{"compound": "C₁₈H₂₀", "space_group": "P-1", "method": "r2SCAN+rVV10", "dNN(C–H) [angstrom]": 1.08, "closest C–C contact distance [angstrom]": 1.39}
{"compound": "Ce₂PBr₂", "space_group": "P-3m1", "method": "r2SCAN+rVV10", "dNN(Ce–P) [angstrom]": 2.91, "dNN(Ce–Br) [angstrom]": 3.04}
{"compound": "Cs₂CaMgAs₂", "space_group": "Ibam", "method": "r2SCAN+rVV10", "dNN(Mg–As) [angstrom]": 2.76, "dNN(Ca–As) [angstrom]": 2.92, "dNN(Cs–As) [angstrom]": 3.64}
{"compound": "K₄NpO₅", "space_group": "P-1", "method": "r2SCAN+U", "dNN(Np–O) [angstrom]": 2.00, "dNN(K–O) [angstrom]": 2.61}
{"compound": "NaTlPuF₆", "space_group": "P-31c", "method": "DFT-r2SCAN", "dNN(Pu–F) [angstrom]": 2.16, "dNN(Na–F) [angstrom]": 2.31, "dNN(Tl–F) [angstrom]": 2.80}
{"compound": "Fr2LiSmI6", "space_group": "Fm-3m", "method": "r2SCAN+rVV10", "dNN(Li–I) [angstrom]": 2.94, "dNN(Sm–I) [angstrom]": 3.05, "dNN(Fr–I) [angstrom]": 4.24}
{"compound": "Zr₆RhGe₂", "space_group": "P-62m", "method": "DFT-r2SCAN", "dNN(Zr–Rh) [angstrom]": 2.66, "dNN(Zr–Ge) [angstrom]": 2.88}
{"compound": "Tl₂FePuO₈", "space_group": "P-1", "method": "DFT-r2SCAN", "dNN(Fe–O) [angstrom]": 1.82, "dNN(Pu–O) [angstrom]": 1.88, "dNN(Tl–O) [angstrom]": 2.14}
{"compound": "MoP₂O₇", "space_group": "C2", "method": "r2SCAN+U", "dNN(P–O) [angstrom]": 1.51, "dNN(Mo–O) [angstrom]": 1.99}
{"compound": "Sc₄AuSnN₂", "space_group": "P-6m2", "method": "DFT-r2SCAN", "dNN(Sc–N) [angstrom]": 2.20, "dNN(Sc–Au) [angstrom]": 2.88, "dNN(Sc–Sn) [angstrom]": 3.09}
{"compound": "LaAu₃Ga₇", "space_group": "R-3c", "method": "DFT-r2SCAN", "dNN(Au–Ga) [angstrom]": 2.58, "dNN(La–Ga) [angstrom]": 3.28}
{"compound": "Ni₁₄GaSi", "space_group": "P4/mmm", "method": "DFT-r2SCAN", "closest Ni–Ni contact distance [angstrom]": 2.44, "dNN(Ni–Si) [angstrom]": 2.46, "dNN(Ni–Ga) [angstrom]": 2.48}
{"compound": "BaCdBe2Cl8", "space_group": "R-3", "method": "DFT-r2SCAN", "dNN(Be–Cl) [angstrom]": 2.01, "dNN(Cd–Cl) [angstrom]": 2.64, "dNN(Ba–Cl) [angstrom]": 3.41}
{"compound": "CoRh₅", "space_group": "P2/m", "method": "DFT-r2SCAN", "dNN(Co–Rh) [angstrom]": 2.62, "closest Rh–Rh contact distance [angstrom]": 2.64}
{"compound": "KCo(HCO₂)₃", "space_group": "P6₃22", "method": "r2SCAN+U", "dNN(H–C) [angstrom]": 1.10, "dNN(C–O) [angstrom]": 1.26, "dNN(Co–O) [angstrom]": 2.11, "dNN(K–O) [angstrom]": 2.83}
{"compound": "LaTa₂Fe₃", "space_group": "P4/mmm", "method": "DFT-r2SCAN", "dNN(Ta–Fe) [angstrom]": 2.57, "closest La–La contact distance [angstrom]": 3.13}
{"compound": "Rb₂Ag₂PaTe₄", "space_group": "C2/m", "method": "r2SCAN+rVV10", "dNN(Ag–Te) [angstrom]": 2.83, "dNN(Pa–Te) [angstrom]": 3.09, "dNN(Rb–Te) [angstrom]": 3.61}
{"compound": "Ca₂AgIn", "space_group": "Fm-3m", "method": "DFT-r2SCAN", "dNN(Ca–Ag) [angstrom]": 3.26, "dNN(Ca–In) [angstrom]": 3.26}
{"compound": "MnSbS₂Cl", "space_group": "C2/m", "method": "DFT-r2SCAN", "dNN(Sb–S) [angstrom]": 2.49, "dNN(Mn–S) [angstrom]": 2.51, "dNN(Mn–Cl) [angstrom]": 2.54}
{"compound": "BaCa4Si3", "space_group": "P4/mmm", "method": "DFT-r2SCAN", "closest Si–Si contact distance [angstrom]": 2.43, "dNN(Ca–Si) [angstrom]": 3.08, "dNN(Ba–Si) [angstrom]": 3.75}
{"compound": "SrCuSn₃", "space_group": "I4mm", "method": "DFT-r2SCAN", "dNN(Cu–Sn) [angstrom]": 2.57, "dNN(Sr–Sn) [angstrom]": 3.57}
{"compound": "Sc₂Mg₂Ag₂AuIn", "space_group": "P-4m2", "method": "DFT-r2SCAN", "dNN(Sc–Ag) [angstrom]": 2.88, "dNN(Sc–Au) [angstrom]": 2.88, "dNN(Mg–Ag) [angstrom]": 2.89, "dNN(Mg–In) [angstrom]": 2.98}
{"compound": "Ni₃Zn₅", "space_group": "I4/mmm", "method": "DFT-r2SCAN", "dNN(Ni–Zn) [angstrom]": 2.48, "closest Zn–Zn contact distance [angstrom]": 2.62}
{"compound": "HfPdPtAl", "space_group": "F-43m", "method": "DFT-r2SCAN", "dNN(Hf–Pd) [angstrom]": 2.77, "dNN(Hf–Pt) [angstrom]": 2.77, "dNN(Pd–Al) [angstrom]": 2.77}